silicon monosulfide (SiS) (No. 74) by GW (G0W0@HSE06) => calculated E_g 1.56 eV